First-principles data

According to HSE06, YbHgSn in P63mc has a mean atomic volume of 26.4 Å^3/atom.
At the LDA level, trigonal Al3InN4 in P3m1, No. 156 (at 4 GPa) shows a calculated band gap Eg of 1.45 eV.
According to PET-OMat-S+D3(BJ) (machine-learned potential), tetragonal CdSe4Zn3 in P-4m2, No. 115 has a mean atomic volume of 24.1 Å^3/atom.
According to HSE06, trigonal AgCl6MnSc in P312, No. 149 has a softest optical mode frequency at q = 0 (negative if unstable) of 37.38 cm^-1.